Simulation summary

| Compound | Method | Remark | Distance to the nearest Cu atom (at the easiest hop's saddle) [Å] | Height above the clean surface's outermost atom (at the easiest hop's saddle) [Å] | Bader charge (at the easiest hop's saddle) [e] | Magnitude of its Hirshfeld spin moment (at the easiest hop's saddle) [μB] |
|---|---|---|---|---|---|---|
| single Cu adatom on the Cu_0.75Au_0.25 surface alloy on Cu(100) (alloyed in the top layer only) | r²SCAN+rVV10 | the added element's arrangement is assumed | 2.27 | 1.78 | 0.13 | 0.00 |